First-principles data

With r2SCAN+rVV10, we obtain for the band of the Hf-Cl stretch of Cl bonded to Hf (one mode per cell) at the reacting site after the step O-H* + O-HfCl3* → (O)2HfCl2* + HCl (earlier: HfCl4 binds at O-H and loses Cl as HCl; one surface proton had also moved) on HfO2(001) (monoclinic, hydroxylated, 7.6 bridging OH/nm²) (1.1 nm² cell) (remark: not checked against measurements; the product may have lower forms; less sure, as it couples to atoms that were held) an IR intensity per cell from the dynamic dipole normal to the surface of 19 km/mol. Calculations on S on O's site in rutile SnO2 (P42/mnm) (neutral, averaged over directions) with HSE06 (partly with r2SCAN force constants) + T-matrix and Boltzmann transport (remark: the same calculation in r2SCAN missed its lab check) yield a phonon thermal conductivity at room temperature and a defect density of 1 × 10¹⁷ cm⁻³ of 47.7 W m-1 K-1, a kL (300 K, defect conc. 1e18 cm⁻³) of 47.5 W m-1 K-1, a κ_lat(300 K) at a defect concentration of 1×10¹⁹ cm⁻³ of 46.0 W m-1 K-1, a lattice thermal conductivity (LTC) with 1 × 10^20 defects/cm^3 at room temperature of 36.8 W m-1 K-1 and a κph (T = 300 K, n_def = 1 × 10²¹ cm⁻³) of 19.0 W m-1 K-1. With rev-vdW-DF2//r2SCAN+rVV10, we obtain for the removal of one surface atom as GeO(g) on Si0.5Ge0.5(100) p(2×2) buckled-dimer surface with 6.5 O atoms nm⁻² adsorbed on the initially clean surface (1.23 nm² cell) (remark: not checked against measurements; a rebuilt layer, which a real surface needn't reach; an upper bound; one random arrangement of the alloy) a removal energy of the most easily removed site found, with surface species providing any ligands of 3.51 eV. With r2SCAN on HSE06 geometries, we obtain for a Mg_C-Sn_C pair in C (#227) (charge +2, spin 1, about C3v symmetry, nucleus: C with 4 C at 1.50 to 1.55 Å, 1.5 Å from the atom with the most spin, mean of 3 alike) (remark: probably depends on the cell's size) a Voronoi atomic spin population ρ of 0.004 electrons. With HSE06 on r2SCAN geometries, we obtain for an O atom (of a hydroxyl; neighbours Ga at 1.89 Å (which has 4 O), Ga at 2.14 Å (5 O); H at 0.979 Å; 0.98 Å from the defect) at interstitial H (charge +1; as a hydroxyl; nearest metals Ga at 2.3 Å, Ga at 2.6 Å, Ga at 2.7 Å, Ga at 3.1 Å and Ga at 3.3 Å) in Ga-Zn-O in the amorphous phase (Ga:Zn at. ratio 2:1) (remark: such values missed their lab check; a learned potential made the glass; includes a lasting rearrangement of the glass; the sign means little, as η is near 1) a nuclear quadrupole coupling constant C_Q of ¹⁷O of 6.33 MHz and an EFG tensor asymmetry of 0.84. Calculations on the recoil ejection of Br from the surface of pristine Mo(110) after an uptake of 3.6 Br atoms nm⁻² (kick along the outward normal to the Br atom, which has 3 Br-Mo bonds to the surface and is outermost, 0.84 nm² cell at 0 K) with r2SCAN+rVV10 on r2SCAN geometries (remark: the same calculation in r2SCAN missed its lab check on differences between elements' cohesive energies) yield a frozen-geometry removal energy E_rem of neutral Br of 4.37 eV. With DFT (LDA), we obtain for a bilayer of MoSiGeN4 (N-Si-N-Mo-N-Ge-N from the bottom) sliding from AbBcBbA BcCaCcB to AbBcBbA CaAbAaC stacking (sites lettered from the bottom, anions in capitals) (remark: not checked against measurements; the LDA lacks long-range dispersion) an interlayer binding energy (in AbBcBbA CaAbAaC stacking) of 9.98 meV/Å². Calculations on a polar o-phase (Pca21) Hf0.5Zr0.5O2 (101) film with 8 layers of metal ions and vacuum on both sides (polar axis c, Hf and Zr in alternate planes, 1×2 cell, with 3 × (F⁻ added on the positive face and O replaced by F on the negative face) per 74 Å² cell) with one-shot HSE06 on r2SCAN+rVV10 orbitals and geometries (remark: not checked against measurements; the bare film is only metastable) yield an ionisation energy change ΔIE from the bare film (bulk band-edge reference, two-face average) of 0.78 eV. With HSE06 on r2SCAN geometries, we obtain for a Ga atom (bonded to 5 O; to 6 O without the defect; 2.40 Å from the defect) at an O vacancy (charge +2; the missing O was bonded to 1 In, 2 Ga and 1 Zn; nearest metals Ga at 1.9 Å, Zn at 2.2 Å, In at 2.3 Å, Ga at 2.4 Å and Ga at 3.5 Å) in amorphous phase of In-Ga-Zn-O with 1:4:1 cation stoichiometry (remark: such values missed their lab check; a learned potential made the glass; includes a lasting rearrangement of the glass) a C_Q (e²qQ/h) of ⁷¹Ga of 16.7 MHz. With RPBE//r2SCAN+rVV10, we obtain for the etch step (*O)SiF(CH3)2 + H2O(g) → *OH + SiF(CH3)2(OH)(g) (H2O breaking the last Si-O back bond) on α-cristobalite SiO2(101) slab terminated by 4.9 single Si–OH groups per nm² of surface (1.63 nm² cell) (remark: r2SCAN+rVV10 missed its lab check on barriers) an activation energy from the adsorbed state of 1.55 eV, a ΔETS vs. isolated reactants of 1.35 eV and a reverse activation barrier with respect to the adsorbed final state of 1.50 eV. With ωB97M-V//ωB97X-D3(BJ), we obtain for the gas-phase protolysis TiH(CH3)Cp2 + H2 → TiH2Cp2 + CH4 (remark: this method missed its lab check on activation energies; part of the path wasn't followed, so the barrier may be higher) a Δ‡H at 298 K (singlet PES, referenced to separated reactants) of 43.7 kJ mol⁻¹. With ωB97M-V/SMD//B3LYP-D4, we obtain for the second intermediate in the aqueous cleavage of the Si-Ge bond of SiH-Ge at a corner of a ten-atom cage cut from silicon and capped with H, as on a (111) face, with Si elsewhere (a cluster model of SiGe) by water (3 further explicit waters, in pure water, associative path; at this point: with the bond broken and a new group on the center) an IAO atomic charge at the Si centre of 0.68 e, an IAO charge on the leaving Ge of -0.38 e and a Si-O Wiberg bond order (new bond) of 0.72. With r2SCAN on HSE06 geometries, we obtain for Ir_Zr in monoclinic ZrO2 (#14) (charge -2, spin 1/2, about C1 symmetry, nucleus: Zr with 7 O at 2.05 to 2.34 Å, 3.63 Å from the atom with the most spin) (remark: not checked against measurements; this charge is never the stable one; the sign means little, as η is near 1) a CQ(⁹¹Zr) of 27.8 MHz. Calculations on F_i in ordered AlSb0.5As0.5 (#115) (an ordered alloy) with r2SCAN+rVV10 with HSE06 band edges (remark: not converged with the cell's size; a lower state may be missing; spin-orbit coupling matters here, and is left out; a charge may not be stable) yield a transition level ε(0/+) measured from the VBM of 0.04 eV and a transition level ε(0/+) measured down from the CBM of 1.29 eV. Calculations on neutral loss of NCO on electron ionization of gaseous Y(NCO)3 (products: Y(NCO)2⁺ + NCO + 2 e⁻) with PBE0-D3(BJ)//ωB97X-D3(BJ) (remark: not checked against measurements) yield a thermochemical onset at 0 K of 11.56 eV. Calculations on an ordered monolayer of the thiol C10H5F17S (R-SH → RS* + ½ H2, R = 1H,1H,2H,2H-perfluorodecyl) on bare (110)-oriented niobium surface (3.72 molecules per nm², 2 per cell) with rev-vdW-DF2 (remark: this kind of calculation missed its lab check; such changes were mostly too negative) yield a work function change upon coating of 0.14 eV.